DFT results

[r2SCAN ΔSCF on r2SCAN+rVV10 geometries] clean m-ZrO2(001), surface Zr atom (bonded to 6 O, and to S of the adsorbate; 1.1 Å below the adsorbate-free surface's top heavy atom) beside reacted EtSH (split into C2H5S (on Zr) and H (on O)), coverage 0.93 × 10¹⁴ cm⁻² (remark: its lab check passed, but had no case like this; the surface is metastable, as it has a lower form; its calibration, in a metal, may not carry over; other products may be lower; less sure for a transition metal in a compound): Zr 3d5/2 binding energy (referenced to the vacuum level of the adsorbate-free surface, calibrated to one measured line) = 187.36 eV
[r2SCAN ΔSCF on r2SCAN+rVV10 geometries] bare, unpassivated NiSi(010) (space group No. 62, Pnma setting, b shortest), Zr atom (bonded to 3 N and 5 C, and to Si and Ni of the surface) of intact adsorbed ZrCp(NMe2)3, coverage 0.44 × 10¹⁴ cm⁻² (remark: its lab check passed, but had no case like this; the thin slab distorts; the surface is metastable, as it has a lower form; partly dissociated, with a bond stretched by over 18%; its calibration, in a metal, may not carry over; less sure for a transition metal in a compound): Zr 3d5/2 core-level binding energy relative to EF (calibrated against one experimental peak) = 180.88 eV
[HSE06 ΔSCF on r2SCAN+rVV10 geometries] hydroxylated hexagonal La2O3(0001), with 10.0 OH per nm², Zr atom (in Cl3Zr; bonded to 3 Cl, and to 3 O of the surface) of the adsorbed product of the step O-H* + ZrCl4 → O-ZrCl3* + HCl, coverage 0.83 per nm² (remark: its lab check passed, but had no case like this; one of several forms of this termination; the surface is metastable, as it has a lower form; its calibration, in a metal, may not carry over; the product may have lower forms; a little less sure, as it converged slowly; less sure for a transition metal in a compound): Zr 3d5/2 binding energy (referenced to the vacuum level of the adsorbate-free surface, calibrated to one measured line) = 185.53 eV
[PBEsol ΔSCF on r2SCAN+rVV10 geometries] β-Si3N4 (0001) with surface densities of 6.0 nm⁻² for NH2 and 6.0 nm⁻² for NH, Zr atom (in C9H24N3Zr; bonded to 3 N, and to 2 N of the surface) of the adsorbed product of the step N-H* + Zr(NEtMe)4 → N-Zr(NEtMe)3* + HNEtMe, coverage 0.67 × 10¹⁴ cm⁻² (remark: its lab check passed, but had no case like this; its calibration, in a metal, may not carry over; the product may have lower forms; less sure for a transition metal in a compound): Zr 3d5/2 binding energy (referenced to the vacuum level of the adsorbate-free surface, calibrated to one measured line) = 183.98 eV